We ran G0W0@ωB97X-D3(BJ)//ωB97X-D3(BJ) on gaseous Ti(C5Me5)(OMe)3 (name: trimethoxo(pentamethylcyclopentadienyl)titanium) (remark: not checked against measurements) and found that its negative of the energy of occupied level 19 relative to vacuum, counted from the highest, degenerate levels grouped is 15.3 eV, its negative of the energy of occupied level 20 relative to vacuum, counted from the highest, degenerate levels grouped is 15.5 eV, its negative of the energy of occupied level 21 relative to vacuum, counted from the highest, degenerate levels grouped is 16.9 eV, its negative of the energy of occupied level 22 relative to vacuum, counted from the highest, degenerate levels grouped is 20.0 eV, its negative of the energy of occupied level 23 relative to vacuum, counted from the highest, degenerate levels grouped is 21.2 eV and its negative of the energy of occupied level 24 relative to vacuum, counted from the highest, degenerate levels grouped is 21.5 eV.